CoIn2SnO6 (R3) | r²SCAN+U | number of electrons in occupied 3d states per Co atom 7.2 | centre of gravity of the occupied Co 3d states with respect to the top of the valence band -2.33 eV | number of electrons in occupied 5s states per In atom 0.6 | centre of gravity of the occupied In 5s states with respect to the top of the valence band -5.33 eV | number of electrons in occupied 5p states per In atom 0.7 | centre of gravity of the occupied In 5p states with respect to the top of the valence band -3.66 eV